{"compound": "heavily doped Ge (Fd-3m) with V substituting for 0.781% of the host atoms (3.4×10²⁰ cm⁻³)", "system": "periodic charge-neutral doping, pristine r2SCAN lattice constants, SOC not included, using the L-valley conduction band edge", "method": "TASK on r2SCAN geometries", "remark": "not checked against measurements", "mean energy of the majority-spin V d level in the conduction band (above the valence band edge) [eV]": 1.13, "bottom of the majority-spin V d level in the conduction band (above the valence band edge) [eV]": 0.81, "top of the majority-spin V d level in the conduction band (above the valence band edge) [eV]": 1.43, "filling of the majority-spin V d level in the conduction band [%]": 0.0, "share on V of the majority-spin V d level in the conduction band [%]": 50}